Formula, Symmetry, Case, Method, Calculated E_gap [eV]
Nb2Co3Zn2, R-3m, "(11-20) surface, 10.5 Å film", DFT (r2SCAN), 0.00
ZrPd5Ag2, I4/mmm, "(100) surface, 8.1 Å film", HSE12, 0.00
thallium metaperiodate (TlIO4), I41/a, "(001) surface plane, 12.6-Å-thick slab", hybrid DFT (HSE06), 3.87
Tl3ClBr2, Immm, -, hybrid DFT (HSE06), 3.07
SrMgPtGa2, Imm2, -, HSE03, 0.00
La2Pd6Ga, C2/m, -, DFT (PBEsol), 0.00
TaW2MoN4 (tantalum tungsten molybdenum nitride), P-6m2, -, DFT (r2SCAN), 0.00
ordered Rb1.5KLi0.5Bi, R-3m, -, hybrid DFT (HSE06), 0.59
ordered Cd0.75Zn0.25S0.75Te0.25 (11-20), P3m1, 10.3-Å-thick slab, OFR2, 1.37
Sn2NbTe4Se2, C2/m, -, HSE06+D3(BJ), 0.00
ordered HfS0.2Se1.8, Cm, "ultrathin sheet, 1L", HSEsol, 1.30
La4Y4Bi3Sb (lanthanum yttrium bismuth antimonide), I4mm, -, HISS, 0.00